DFT results

Within r2SCAN+rVV10, monoclinic (P21/c) HfO2 with Ti on 9.38% of the cation sites (stress-free, one quasi-random Hf29Ti3O64 cell) is found to have an angle between the a and c axes of the monoclinic cell (β) of 99.3 deg and a volume per cation site of 33.82 Å^3.
N migration by the interstitial mechanism in monoclinic ZrO2 in P21/c (path: the lowest for long-range travel within one plane, charge +3) was studied in PBEsol (remark: not checked against measurements), where its migration energy barrier equals 1.82 eV, its migration volume ΔVm = ∂Em/∂P equals 5.0 Å^3, its strain derivative of the migration barrier for biaxial strain in the (001) plane (tensile positive) equals -103 meV/% and its change in migration barrier per unit tensile strain, uniaxial stress along [100] equals -31 meV/%.
Hf0.5Zr0.5O2:La (Pca2₁, 6.25% cation-site substitution, 1.56% of O sites vacant for charge balance) (film orientation (001), biaxial strain -1%, one Hf15Zr15La2O63 SQS, switching path: uniform, via tetragonal) was studied in PBEsol (remark: the same calculation in r2SCAN+rVV10 missed its lab check; the tetragonal structure is distorted; real films switch at far lower fields), where its forward intrinsic coercive field (maximum-slope estimate from the switching path) equals 16.7 MV/cm and its Ec,int from the path's maximum slope, backward direction equals 8.4 MV/cm.
A surface N atom (bonded to 2 Si, and to Al of the adsorbate; 0.4 Å below the adsorbate-free surface's top heavy atom; one of 3 alike) beside reacted AlCl3 (split into Al (on N) and 3 × Cl (on Si)) on clean β-Si3N4(0001) surface (surface concentration Γ = 0.67 nm⁻²) was studied in r2SCAN+rVV10 (remark: the surface is metastable, as it has a lower form; other products may be lower), where its smallest bonded N–Si distance equals 1.70 Å, its N-Si bond length (max) equals 1.73 Å and its distance from surface N to the bonded Al atom of the adsorbate equals 1.91 Å.